First-principles data

We ran r²SCAN on HfIrGa (P-62m) and found that its formation energy is -0.92 eV per atom. When the H2N–Si–Si–NH2 surface dimer under −1% strain is calculated with VASP (PBE, initial state), the N 1s shift is 0.17 eV, the Si 2p shift of the left atom is 0.33 eV and the Si 2p shift of the right atom is 0.41 eV. When the cation-first InAs/Ga2AsSb interface with Ga2AsSb under +1.5% strain is calculated with HSE06 with PBE spin-orbit shift and PBE potential alignment (remark: positive if it keeps its carrier in the second material), the valence band offset is 0.358 eV and the conduction band offset is -0.353 eV. We ran VASP (PBEsol with hybrid band edges) on silicon doped with 10^19.5 gallium atoms/cm³ and 10^20 tin atoms/cm³ at a growth temperature of 1200 °C and found that its log10 of the holes per cm³ is 19.50, its log10 of the solubility per cm³ is 20.04 and its supersaturation is -0.153 eV. When Mg10Pd9Au2 (I4/mmm) is calculated with r²SCAN, the density is 7.91 g/cm³, the cohesive energy is 3.58 eV/atom and the states at Fermi level is 0.295 per eV per atom. When the (0001) surface of AuThN (R-3m) is calculated with band alignment in G0W0 (on r2SCAN's bands), the ionisation energy by G0W0 is 4.91 eV and the electron affinity by G0W0 at the most stable face is 4.69 eV. When brown phase BaNd2CuO5 is calculated with r²SCAN, the formation energy is -2.86 eV per atom. We ran r2SCAN+rVV10 on a (0001)-oriented surface of Ba3(BO3)P (P63/mmc) (remark: may be polar) and found that its surface energy is 0.94 J/m². When Pt2AgSn2 (P-3m1) is calculated with r²SCAN, the volume is 19.9 Å³ per atom. When Gd3O4I (I-4m2) is calculated with r²SCAN, the volume is 20.1 Å³ per atom. We ran r²SCAN on a (01-11)-oriented surface of hexagonal La2O3 and found that its ionization potential is 5.01 eV. When the (10-11) surface of ThSi2 (P6/mmm) is calculated with GGA-PBE, the work function is 3.79 eV. When LiGaGeO4 (P4122) is calculated with r2SCAN+rVV10, the net magnetic moment is 0.00 μB per atom. We ran VASP (PBEsol with hybrid band edges) on CuI, doped with 10^17.5 cm⁻³ Li, grown at 250 °C with anion share 1 and found that its log10 of the holes per cm³ is 19.19, its acceptor level is 0.150 eV, its log10 of the compensating charge per cm³ is 16.81, its log10 of the solubility per cm³ is 21.27 and its supersaturation is -0.392 eV. When BaBe2Se3 (Cmcm) is calculated with r2SCAN+rVV10, the volume is 22.6 Å³ per atom. We ran r²SCAN on BaSc5Ru4 (P4/nmm) and found that its density is 5.43 g/cm³, its cohesive energy is 5.20 eV/atom and its states at Fermi level is 0.76 per eV per atom.